Calculated properties

At the DFT-r2SCAN level, Hg substituting for Al in TiAuAl [F-43m] (1 in 8) shows a unit-cell edge length a of 6.097 Å, an average nearest-neighbor distance at the 4-coordinate dopant site of 2.746 Å and a per-atom volume change ΔV/V_0 of 1.446 %.